Co native oxide surface model: wurtzite CoO(0001), 5.7 OH/nm², all bridging, reaction O-H* + Ru(EtCp)2 → O-Ru(EtCp)* + EtCpH (Ru(EtCp)2 = bis(ethylcyclopentadienyl)ruthenium) at a full inhibitor layer of (dimethylamino)trimethylsilane (bound by SiMe3(NMe2) + H* → SiC3H9* + C2H7N; 2.8 per nm²), A = 1.40 nm² per cell / optB88-vdW//r2SCAN+rVV10 (remark: not checked against measurements; from a constrained structure, not a true saddle; this method nearly closes the oxide's gap) / E_TS − E(separated reactants) 4.78 eV / reaction barrier from the adsorbed state 5.60 eV / ΔE_TS = E_TS(with inhibitor) − E_TS(without inhibitor), best site on each surface 4.15 eV
clean TiN (100) facet, reaction [C11H19O2]* + Ru(tmm)(CO)3 → [C11H19O2]Ru(tmm)(CO)2* + CO (Ru(tmm)(CO)3 = tricarbonyl(trimethylenemethane)ruthenium) at a full inhibitor layer of 2,2,6,6-tetramethyl-3,5-heptanedione (enol) (bound by Hthd → C11H19O2* + ½ H2; 1.7 per nm²), less one molecule per cell,, cell footprint 1.78 nm², gas pressure set to 10 Pa / transition-state theory on rev-vdW-DF2//r2SCAN+rVV10 (remark: not checked against measurements; a lower path may exist; a structure isn't fully relaxed; from a constrained structure, not a true saddle; its electronic state is in doubt; with estimated vibrations) / Arrhenius activation energy of the reaction from the adsorbed state at 250 °C 3.89 eV / base-10 logarithm of the unimolecular rate constant from the adsorbed state in s⁻¹ at 250 °C -24.4 / decadic logarithm of the reaction probability per incident molecule at 250 °C -34.6
methylated amorphous SiO2 (a model of SiOCH), with 2.8 Si-CH3 and 1.4 OH per nm², carrying the product of O-H* + Mo(cht)(CO)3 → O-Mo(CO)3(cht·H)*, reaction Mo(CO)3(cht·H)* + H2 → MoH(CO)3* + cht·H2, A = 1.45 nm² per cell / HSE06-D3(BJ)//r2SCAN+rVV10 (remark: not checked against measurements; a higher saddle may lie on the way; one patch of a glass that a learned potential made; the precursor's own reaction is doubtful; the slab may have a lower form) / reaction barrier from the adsorbed state 0.99 eV / E_TS − E(separated reactants) 0.89 eV
bare Mo(110) surface, reaction C2H5O* → C2H4 + OH* at a full inhibitor layer of ethanol (bound by EtOH → C2H5O* + ½ H2; 5.9 per nm²), A = 1.54 nm² per cell / transition-state theory on optB88-vdW//r2SCAN+rVV10 (remark: r2SCAN+rVV10 missed its lab check on layers' densities and losses; the loss may only thin the layer; the reference surface relaxed to a lower form; with estimated vibrations) / log10 of net reaction events per site per second at 150 °C, disregarding competing reactions -5.6 / log10 of net reaction events per site per second at 250 °C, disregarding competing reactions -1.9 / log10 of net reaction events per site per second at 350 °C, disregarding competing reactions 0.6 / log10 of net reaction events per site per second at 450 °C, disregarding competing reactions 2.3
bare W(110), reaction PC8H19O3* → C8H18 + PHO3* at a full inhibitor layer of octylphosphonic acid (bound by OctPO3H2 → PC8H18O3* + ½ H2; 5.4 per nm²), 1.48 nm² cell / r2SCAN+rVV10 (remark: this method missed its lab check on layers' densities and losses) / kinetic barrier 1.91 eV
bare Cu(111), reaction AlMe2(OiPr) → AlMe(OiPr)* + Me* (AlMe2(OiPr) = isopropoxodimethylaluminium) at a full inhibitor layer of acetylacetone (enol) (bound by Hacac → C5H7O2* + ½ H2; 2.7 per nm²), 1.48 nm² cell, gas at 10 Pa / transition-state theory on r2SCAN+rVV10 (remark: not checked against measurements; from a constrained structure, not a true saddle; the inhibitors move aside, over an unknown barrier; the top may be a constrained point on the way into the layer; with estimated vibrations) / base-10 logarithm of the unimolecular rate constant from the adsorbed state in s⁻¹ at 250 °C 1.9
non-crystalline HfO2 with 6.7 surface OH groups per square nanometer, reaction O-H* + HfCp(NMe2)3 → O-Hf(C5H5)(NMe2)2* + HNMe2 (HfCp(NMe2)3 = (cyclopentadienyl)tris(dimethylamido)hafnium) at a full inhibitor layer of 1-hexyne (bound by BuCCH + OH* → C6H9* + H2O; 5.0 per nm²), cell footprint 1.19 nm², gas pressure set to 10 Pa / transition-state theory on r2SCAN+rVV10 (remark: not checked against measurements; from a constrained structure, not a true saddle; one patch of a glass that a learned potential made; with estimated vibrations) / Arrhenius activation energy of the reaction from the adsorbed state at 250 °C 7.75 eV / log10 of the prefactor of the reaction from the adsorbed state in s⁻¹ at 250 °C 8.1 / base-10 logarithm of the unimolecular rate constant from the adsorbed state in s⁻¹ at 250 °C -66.5 / decadic logarithm of the reaction probability per incident molecule at 250 °C -78.9
non-crystalline Ta2O5 with 4.7 surface OH groups per square nanometer, (1,3-cyclohexadiene)(p-cymene)ruthenium adsorbed, A = 1.27 nm² per cell / rev-vdW-DF2//r2SCAN+rVV10 (remark: not checked against measurements; one patch of a glass that a learned potential made; the slab has a lower form) / E_ads of the molecule (negative = bound) -1.20 eV
Si(100)-(2×1) with one Si–NH2 and one Si–H per dimer and all Si–NH2 sites along the same edge of the row, reaction Si-H* + Ru(EtCp)2 → Si-Ru(EtCp)* + EtCpH (Ru(EtCp)2 = bis(ethylcyclopentadienyl)ruthenium) at a full inhibitor layer of butanethiol (bound by BuSH + NH2* → C4H9S* + NH3; 3.4 per nm²), less one molecule per cell,, cell footprint 1.18 nm², gas pressure set to 10 Pa / transition-state theory on r2SCAN+rVV10 (remark: not checked against measurements; its electronic state is in doubt; the separated products may be too high; with estimated vibrations) / E_A (Arrhenius) for volatile product desorption at 250 °C 1.12 eV / log10 of the prefactor of desorption of the gaseous product in s⁻¹ at 250 °C 21.0 / 250 °C desorption rate constant of the gaseous product, as log10(k/s⁻¹) 10.2
amorphous WO3 with 4.1 OH per nm² (a model of tungsten's native oxide), reaction Ru(PhEt)(Et-chd) → C16H21Ru* + H* (by C-H scission; Ru(PhEt)(Et-chd) = (1-ethyl-1,4-cyclohexadiene)(ethylbenzene)ruthenium), 1.46 nm² cell, gas at 10 Pa / transition-state theory on r2SCAN+rVV10 (remark: this method missed its lab check on sticking probabilities; a lower path may exist; an electron probably moves on adsorption; crowded by its periodic images; one patch of a glass that a learned potential made; the adsorbed molecule is an ion; the path was followed in a higher electronic state; with estimated vibrations) / log10 of the prefactor of the reaction from the adsorbed state in s⁻¹ at 250 °C 12.4 / base-10 logarithm of the unimolecular rate constant from the adsorbed state in s⁻¹ at 250 °C -0.5
Cu2O(100) surface bearing 5.6 bridging OH groups per nm², representing the native oxide of copper, reaction O-H* + HfCl4 → O-HfCl3* + HCl at a full inhibitor layer of acetylacetone (enol) (bound by Hacac + OH* → C5H7O2* + H2O; 2.8 per nm²), less one molecule per cell,, cell footprint 1.43 nm², gas pressure set to 10 Pa / transition-state theory on HSE06-D3(BJ)//r2SCAN+rVV10 (remark: not checked against measurements; the inhibitors move aside, over an unknown barrier; with estimated vibrations) / Arrhenius activation energy of the reaction from the adsorbed state at 250 °C 1.27 eV / base-10 logarithm of the unimolecular rate constant from the adsorbed state in s⁻¹ at 250 °C 0.9 / common logarithm of the rate coefficient for the reverse process (per second) at 250 °C 10.8 / decadic logarithm of the reaction probability per incident molecule at 250 °C 0.0
bare Ru(0001) surface, tricarbonyl(trimethylenemethane)ruthenium adsorbed on a full inhibitor layer of butylamine (bound by BuNH2 → C4H10N* + ½ H2; 2.5 per nm²), A = 1.57 nm² per cell / optB88-vdW//r2SCAN+rVV10 (remark: not checked against measurements; it binds more strongly between the inhibitors) / E_ads of the molecule (negative = bound) -0.81 eV
disordered RuO2 on Ru(0001) with an OH density of 3.8 nm⁻² (ruthenium native-oxide model), reaction Ru(chd)(CO)3 → RuC9H8O3* (in which its C bonds to the surface's O; Ru(chd)(CO)3 = tricarbonyl(1,3-cyclohexadiene)ruthenium), A = 1.57 nm² per cell / r2SCAN+rVV10 (remark: this method missed its lab check on barriers; a lower, reacted state exists; one patch of a glass that a learned potential made) / reaction barrier from the adsorbed state 0.36 eV
amorphous Si2N2O substrate exposing 1.7 NH2, 3.4 OH and 3.4 NH sites per square nanometer, reaction N-H* + Ru(PhEt)(Et-chd) → N-Ru(Et-chd)(PhEt·H)* (Ru(PhEt)(Et-chd) = (1-ethyl-1,4-cyclohexadiene)(ethylbenzene)ruthenium), cell footprint 1.18 nm², gas pressure set to 10 Pa / transition-state theory on optB88-vdW//r2SCAN+rVV10 (remark: r2SCAN+rVV10 missed its lab check on sticking probabilities; a lower path may exist; crowded by its periodic images; its edge-sharing tetrahedra may be unusually reactive; one patch of a glass that a learned potential made; the product can fall back, so it assumes a further step that takes 1 s; the slab has a lower form; with estimated vibrations) / log10 of net reaction events per site per second at 150 °C, disregarding competing reactions -18.5 / log10 of net reaction events per site per second at 250 °C, disregarding competing reactions -18.0 / log10 of net reaction events per site per second at 350 °C, disregarding competing reactions -17.7 / log10 of net reaction events per site per second at 450 °C, disregarding competing reactions -17.5